Computed values

| Crystal | Space group | Case | Functional | Result | lab value |
|---|---|---|---|---|---|
| ordered Hf₀.₁₂₅Ti₀.₈₇₅N | Fm3̄m, no. 225 | - | r²SCAN+rVV10 | ρ_calc 6.68 g/cc; energy relative to competing phases 19 meV/atom; cohesive energy 6.97 eV/atom; DOS at the Fermi level 0.43 per eV per atom | - |
| Sc₂Co₃Be | R3̄m, no. 166 | - | r²SCAN | ρ_calc 5.67 g/cc; energy relative to competing phases 7 meV/atom; cohesive energy 4.61 eV/atom; DOS at the Fermi level 0.59 per eV per atom | - |
| CuV₂Te₄ | Fd3̄m, no. 227 | - | r²SCAN+rVV10 | ρ_calc 6.41 g/cc; energy relative to competing phases 62 meV/atom; cohesive energy 3.81 eV/atom; DOS at the Fermi level 0.52 per eV per atom | - |
| RbCd(NO3)Cl2 | P63/mmc | - | r²SCAN+rVV10 | ρ_calc 3.19 g/cc; energy relative to competing phases 22 meV/atom; cohesive energy 3.48 eV/atom | - |
| Cd11Zn4PtTe16 | I-42m | - | HSEsol | ρ_calc 6.12 g/cc; energy relative to competing phases 62 meV/atom | - |
| Mn₅Al | Cmmm, no. 65 | - | r²SCAN | ρ_calc 6.03 g/cc; energy relative to competing phases 25 meV/atom; cohesive energy 3.39 eV/atom; DOS at the Fermi level 0.65 per eV per atom | - |
| Ca₃PbTi₄O₁₂ | Pm, no. 6 | - | r²SCAN | ρ_calc 5.13 g/cc; energy relative to competing phases 19 meV/atom; cohesive energy 6.30 eV/atom | - |
| calcium monoaluminate | P2₁, no. 4 | - | r²SCAN | ρ_calc 2.94 g/cc; energy relative to competing phases 16 meV/atom; cohesive energy 6.26 eV/atom | CaAl2O4 (P21/c): density = 2.981 g/cm³ (298 K) |
| Ga₂VO₄ | P4₁22, no. 91 | - | r²SCAN+U | ρ_calc 5.79 g/cc; energy relative to competing phases 35 meV/atom | - |
| InAl₃₅As₃₆ | P3̄m1, no. 164 | spin polarization neglected | r²SCAN | ρ_calc 4.75 g/cc; cohesive energy 3.51 eV/atom; DOS at the Fermi level 0.153 per eV per atom | - |
| Y₃₀Zr₆PN₃₅ | Cm, no. 8 | spin polarization neglected | r²SCAN | ρ_calc 6.03 g/cc; cohesive energy 6.51 eV/atom; DOS at the Fermi level 0.134 per eV per atom | - |
| La₃AgSnS₇ | P6₃, no. 173 | - | r²SCAN | ρ_calc 5.01 g/cc; energy relative to competing phases -16 meV/atom; cohesive energy 4.96 eV/atom | density = 5.158 g/cm³ (hexagonal, X-ray density) |
| MnGaAl₂ | P4₂/mnm, no. 136 | - | r²SCAN | ρ_calc 4.56 g/cc; energy relative to competing phases 65 meV/atom; cohesive energy 3.45 eV/atom; DOS at the Fermi level 0.06 per eV per atom | - |
| Sc₄C₅ | Pbam, no. 55 | - | r²SCAN | ρ_calc 3.45 g/cc; energy relative to competing phases 19 meV/atom; cohesive energy 6.57 eV/atom; DOS at the Fermi level 0.31 per eV per atom | - |
| double perovskite CaMnTi₂O₆ | P4₂mc, no. 105 | - | r²SCAN+U | ρ_calc 4.41 g/cc; energy relative to competing phases 14 meV/atom | - |
| AlSn16(BF4)7F28 | Cm | - | r²SCAN+rVV10 | ρ_calc 4.17 g/cc; energy relative to competing phases 14 meV/atom; cohesive energy 4.67 eV/atom | - |